Calculated properties

Formula; Space group; System; Functional; Remark; Result
Kr–Cs pair (neutral atoms, isolated); -; lowest potential curve found, separated-atom asymptote set to zero; scalar-relativistic MP2; not checked against measurements; "interaction energy (1.5 Å apart) 51.27 eV; interaction energy (1.6 Å apart) 37.95 eV; interaction energy (1.8 Å apart) 21.03 eV; interaction energy (2 Å apart) 11.67 eV; interaction energy (2.2 Å apart) 6.411 eV; interaction energy (2.4 Å apart) 3.467 eV"
the gas-phase dissociative electron attachment e⁻ + Zn(GeH3)Cl → Zn(GeH3)⁻ + Cl; -; -; PBE0-D3(BJ)//ωB97X-D3(BJ); not checked against measurements; thermochemical threshold energy at 0 K 3.02 eV
gaseous N2H2; -; name: diazene; ωB97M-V//ωB97X-D3(BJ); -; "vertical ionization energy 10.24 eV; adiabatic ionization energy 9.53 eV"
[ZnF3(H2O)2]− in water; -; triangular bipyramid, multiplicity 1; ωB97M-V/SMD//B3LYP-D4 with no outer waters; -; "Wiberg bond order from Zn to F 0.16; Wiberg bond order from Zn to water 0.08"
Sb(OEt)3 adsorbed on hydroxylated α-Al2O3(0001), with 15.3 bridging OH per nm²; -; intact molecule, surface coverage 0.73 nm^-2; r²SCAN+rVV10; -; "net Bader charge on the adsorbate 0.01 e; vacuum level shift on adsorption 0.18 eV"
Se(NCO) + Cl⁻ channel of DEA to gaseous SeCl(NCO); -; -; r²SCAN-D4//ωB97X-D3(BJ); not checked against measurements; thermochemical threshold energy at 0 K -1.05 eV
W native oxide, modeled as a-WO3 with 4.1 OH/nm²; -; "reaction O-H* + MoO2Cl2 → O-MoO2Cl* + HCl at a full inhibitor layer of (dimethylamino)trimethylsilane (bound by SiMe3(NMe2) + H* → SiC3H9* + C2H7N; 2.7 per nm²), supercell area 1.46 nm², p_gas = 10 Pa"; transition-state theory on rev-vdW-DF2//r²SCAN+rVV10; "not checked against measurements; from a constrained structure, not a true saddle; one patch of a glass that a learned potential made; the products lie above the transition state; with estimated vibrations"; "log10 of the net rate per site in s⁻¹, ignoring competing reactions (250 °C) -13.2; log10 of the net rate per site in s⁻¹, ignoring competing reactions (400 °C) -10.0; log10 of the net rate per site in s⁻¹, ignoring competing reactions (550 °C) -8.2"
hydroxylated monoclinic HfO2 (-111) facet with 2.3 terminal OH and 2.3 μ-OH groups per nm²; -; "O atom (bonded to C, and to Hf of the surface; one of 2 alike) of intact adsorbed tricarbonyl(1,3-cyclohexadiene)ruthenium, θ = 0.76 nm⁻²"; PBEsol ΔSCF on r²SCAN+rVV10 geometries; not checked against measurements; core-level O 1s binding-energy shift (relative to O bonded to C in gaseous Ru(chd)(CO)3) -0.23 eV
gas-phase dissociation NiCpF⁺ → NiF⁺ + Cp; -; -; ωB97M-V//ωB97X-D3(BJ); "not checked against measurements; spin-contaminated"; dissociation energy at 0 K 4.04 eV
gaseous Co(HCOO)(CO)2; -; -; PBE0-D3(BJ)//ωB97X-D3(BJ); the singlet is spin-contaminated, so the true gap may be twice this; energy of the singlet relative to the triplet 26.6 kJ/mol
bare NiAl(110); -; "C atom (bonded to 3 H and C; one of 2 alike) of intact adsorbed AlMe2(OiPr), coverage 1.08 per nm²"; r²SCAN+rVV10; -; "bond length C-H 1.09 Å; bond length C-C 1.51 Å; height above the adsorbate-free surface's top heavy atom 3.6 Å"
bixbyite In2O3 exposing an adsorbate-free (111) plane; -; "O atom (in C2H3O2; bonded to C, and to In of the surface; one of 2 alike) of reacted acetic acid (split into C2H3O2 (on In) and H (on O)), θ = 0.56 nm⁻²"; r²SCAN ΔSCF on r²SCAN+rVV10 geometries; "not checked against measurements; other products may be lower"; "core-level O 1s binding-energy shift (relative to O bonded to C in gaseous AcOH) -1.13 eV; initial-state part of the O 1s shift (relative to O bonded to C in gaseous AcOH) 0.90 eV; final-state (screening) part of the O 1s shift (relative to O bonded to C in gaseous AcOH) -2.03 eV"
polar orthorhombic (Pca21) Hf0.5Zr0.5O2 with Sc on 6.25% of the cation sites and W on 3.12% of the cation sites; -; stress-free, one quasi-random Zr15Hf14Sc2WO64 cell; r²SCAN+rVV10; not checked against measurements; "lattice constant a 5.247 Å; lattice constant b 5.029 Å; lattice constant c 5.058 Å"
splitting of Ge(SiH3)(OH)2-SiH3 (model cluster for SiGe) at its Ge–Si bond by the HF2⁻ anion together with the NH4⁺ cation in aqueous medium; -; reactants plus 3 explicit H2O, preformed etchant complex conc. 1 M, associative mechanism; ωB97M-V/SMD//B3LYP-D4; this method missed its lab check; electronic energy of the product complex relative to the separated reactants -88.0 kJ/mol
single Ag adatom at a triangular-microfacet step edge (B step) on the (111) face of Cu; -; -; transition-state theory on r²SCAN+rVV10; this method missed its lab check on barriers; "rate per path of descending the step by a hop (25 °C) 34000 s⁻¹; rate per path of descending the step by a hop (100 °C) 1.1e+06 s⁻¹; rate per path of descending the step by a hop (250 °C) 6.2e+07 s⁻¹; rate per path of descending the step by a hop (400 °C) 5.7e+08 s⁻¹"
SiF(CH3)2* fragmentation step giving SiFCH3* + CH3* on an W(110) slab; -; -; RPBE//rev-vdW-DF2; -; activation barrier from the adsorbed reactant 0.63 eV
4H-carborundum; -; Au substitutional on C, 4H polytype, C(h) site, q = +1, no phonon-carrier scattering, directionally averaged; HSE06 (partly with r²SCAN force constants) + T-matrix and Boltzmann transport; "the same calculation in r2SCAN missed its lab check on dopants that give free carriers; the defect's scattering is probably a little low; from a small supercell, whose images affect the defect strongly"; "lattice thermal conductivity at 300 K (1e17 defects/cm³) 466 W/(m K); lattice thermal conductivity at 300 K (1e18 defects/cm³) 427 W/(m K); lattice thermal conductivity at 300 K (1e19 defects/cm³) 271 W/(m K); lattice thermal conductivity at 300 K (1e20 defects/cm³) 84.8 W/(m K)"
C54 titanium digermanide; -; a < b < c; DFT-PBEsol; not checked against measurements; "product ρλ of resistivity and mean free path (constant mean free path, along a) 12.5 ×10⁻¹⁶ Ω m²; product ρλ of resistivity and mean free path (constant mean free path, along b) 14.3 ×10⁻¹⁶ Ω m²; product ρλ of resistivity and mean free path (constant mean free path, along c) 15.2 ×10⁻¹⁶ Ω m²; product ρλ of resistivity and mean free path (constant mean free path, averaged over directions) 13.9 ×10⁻¹⁶ Ω m²"
F–Ta pair (neutral atoms, isolated); -; lowest potential curve found, separated-atom asymptote set to zero; scalar-relativistic CCSD(T); "not checked against measurements; lacks spin-orbit coupling, which matters here"; "interaction energy (1.4 Å apart) 0.113 eV; interaction energy (1.5 Å apart) -3.251 eV"
(2×2) phase of fcc-site O on Ir(111) at 1/4 ML coverage; -; "surface Ir atom (bonded to 9 Ir, and to Cl and Ta of the adsorbate; 1.2 Å below the adsorbate-free surface's top heavy atom) beside reacted TaCl5 (split into Cl4Ta (on Ir and O) and Cl (on Ir)), θ = 0.98 nm⁻²"; r²SCAN ΔSCF on r²SCAN+rVV10 geometries; "its lab check passed, but had no case like this; other products may be lower"; "core-level Ir 4f7/2 binding energy (from the Fermi level, calibrated to one measured line) 60.65 eV; core-level Ir 4f7/2 binding-energy shift (relative to the substrate's own line) -0.16 eV; initial-state part of the Ir 4f7/2 shift (relative to the substrate's own line) -0.21 eV; final-state (screening) part of the Ir 4f7/2 shift (relative to the substrate's own line) 0.05 eV"
the gas-phase dissociative electron attachment e⁻ + CoMe(CO) → Co(CO)⁻ + CH3; -; -; r²SCAN-D4//ωB97X-D3(BJ); not checked against measurements; thermochemical threshold energy at 0 K 1.62 eV
gaseous niobium pentafluoride (NbF5); -; "F atom (bonded to Nb; F-Nb 1.87 Å; one of 2 alike), isolated, in vacuum"; HSE06 ΔSCF on r²SCAN+rVV10 geometries; its lab check passed, but lacked some of these elements; "core-level F 1s binding energy (from the vacuum level, calibrated to one measured line) 692.47 eV; core-level F 1s binding-energy shift (relative to F bonded to H in gaseous HF) -1.84 eV"
Rh; Fm-3m; free-standing 0.44 nm thick (111) film, 2 atomic layers, 300 K, current along [1-21]; DFT-r2SCAN; "not checked against measurements; the relaxation wasn't fully converged; magnetic here, unlike the bulk, perhaps spuriously; its moments are unsure; another spin state competes"; "ballistic conductance per width 11.0 G₀/nm; ballistic conductance per cross-sectional area 1.94 ×10¹⁵ S/m²; ratio to the bulk's ballistic conductance per area 0.841; ratio to the bulk's conductivity (at the same constant relaxation time) 0.671; share of the ballistic conductance in the majority spin channel 48 %"
clean Ge(100)-p(2×2) surface with asymmetric dimers; -; "N atom (in C2H6N; bonded to 2 C, and to Ge of the surface) of the adsorbed product of the step SiMe3(NMe2) → SiMe3* + NMe2*, θ = 0.78 nm⁻²"; HSE06 ΔSCF on r²SCAN+rVV10 geometries; "not checked against measurements; the product may have lower forms"; core-level N 1s binding-energy shift (relative to N bonded to 2 C and Si in gaseous SiMe3(NMe2)) -1.31 eV
B in place of one Mo atom 2.1 Å below the Mo(110) surface; -; -; r²SCAN+rVV10 on rescaled rev-vdW-DF2 geometries; the same calculation in rev-vdW-DF2 missed its lab check on pure metals; "substitution energy (B taken from gaseous BH3 minus 3/2 H2, Mo returned to solid Mo) 0.94 eV; segregation energy (from the like site 4.4 Å deep, negative if this site is favored) -0.10 eV"
fcc-Ir(111)/B20-CoSi(001) interface; -; from bottom to top, interface supercell of 15:5 surface cells, strain no more than 1%, close-packed rows 3° off those of the crystal before; r²SCAN + Landauer transport; "this method missed its lab check on sharp joins of pure metals; an idealized interface; sensitive to the cell, as the crystal has few channels"; "specific resistance of one spin channel alone (spin up) 44.3 fΩ m²; specific resistance of one spin channel alone (spin down) 44.9 fΩ m²"
AlCl3 adsorbed on bare ZrN(100); -; coverage 0.73 per nm², intact; vdW-DF2; -; shortest bond from adsorbate Al to surface N 1.86 Å
BuNH2 adsorbed on amorphous SiO2 with 4.1 F per nm²; -; coverage 0.69 per nm², intact; HSE06-D3//r²SCAN+rVV10; "not checked against measurements; distant slab atoms move, so it may depend on the cell's size; one small patch, and a learned potential made the glass; the surface is metastable, as it has a lower form"; adsorption energy (negative if bound) -0.99 eV
peroxide center from intrinsic hole trapping (q = +2) in amorphous indium-gallium-zinc oxide with a metal atom ratio of 4:1:1; -; within a few Å of a VBM O site, initial bond lengths: O–Zn 1.98 Å, O–In 2.05 and 2.13 Å; DFT-r2SCAN; "a learned potential made the glass; not checked against measurements, and a related check on crystals missed; a single hole may be bound too weakly; one site in one model"; "transition level below conduction band (+2/+1) 0.88 eV; transition level above valence band (+2/+1) 0.34 eV"
La2C2Cl; C2/c; r²SCAN geometry, b < c < a setting; DFT-HSE06; -; product ρλ of resistivity and mean free path (constant mean free path, from the conductivity's mean over directions) 41.5 ×10⁻¹⁶ Ω m²
atomic H adsorbed on Al-terminated θ-CuAl2(001) precovered with 2.7 (Cp) per nm²; -; 1.83 nm² cell; r²SCAN+rVV10//rev-vdW-DF2; "the same calculation in rev-vdW-DF2 missed its lab check on clean surfaces; the clean surface's cell may differ in width"; change in adsorption energy from the clean surface (positive if weaker) -0.07 eV
gaseous VCl; -; name: vanadium monochloride; PBE0-D3(BJ)//ωB97X-D3(BJ); "not checked against measurements; not a one-electron transition, so may not be a spectrum's first strong band"; vertical ionization energy 7.58 eV